compound, space group, case, functional, result
InSc2YN4, No. 119, uniaxial strain ∥ [110]: -1.6%, GGA-PBEsol, mean lateral strain ε_lat 0.359 %
MoRu3, Pm-3m, -, PET-OMat-S (machine-learned potential), incompressibility 283 GPa
TiNbAlC, P-6m2, +1% uniaxial strain along [0001], GGA-PBEsol, mean lateral strain ε_lat -0.214 %
Sc3CoC4, Immm, -2% biaxial strain in the (001) plane, GGA-PBE, longest Co–neighbour distance in the first coordination sphere 2.049 Å; strain perpendicular to the (001) plane 1.130 %
bilayer iridate Ir2Sr3O7, No. 68, -, SevenNet-l3i5 (machine-learned potential), mean atomic volume 13.7 Å³/atom
AlGa2YN4, No. 6, -, GGA-PBE, calculated smallest valence-to-conduction band gap at the same k-point 2.067 eV
Ni2CoFeB2, No. 42, [100]–[010] shear strain: +2.25%, GGA-PBEsol, electronic density of states near the Fermi level (within about 0.2 eV) 0.931 states/eV per atom; spin polarization P close to the Fermi level -37.64 %; max. atomic spin moment m_s 1.955 Bohr magnetons
Ge2SSe, -, "nanosheet, in-plane ε_xx = ε_yy = -1%", GGA-PBE, electron affinity χ 3.33 eV